Formula	System	Theory	Remark	Result
polar o-phase (Pca21) Hf0.5Zr0.5O2 (101) film with 8 layers of metal ions and vacuum on both sides	polar axis c, Hf and Zr in alternate planes, at +3% biaxial strain, bare	r²SCAN+rVV10	not checked against measurements; it may have no barrier to the lower form; only metastable	effective coordination number in cation layer 7 (counted from the polarization's positive face) 5.6; effective coordination number in cation layer 8 (counted from the polarization's positive face) 4.7
a free-standing (011) film of 7 cation layers cut from monoclinic (P21/c) ZrO2	bare	r²SCAN+rVV10	not checked against measurements	effective coordination number in cation layer 7 (counted from the face with the higher vacuum level) 5.2
polar o-phase (Pca21) HfO2 (101) film with 8 layers of metal ions and vacuum on both sides	polar axis c, with 1 NH3 taken up on each face per 36 Å² cell	r²SCAN+rVV10	not checked against measurements; it may have no barrier to the lower form; only metastable	effective coordination number in cation layer 7 (counted from the polarization's positive face) 6.2; effective coordination number in cation layer 8 (counted from the polarization's positive face) 5.6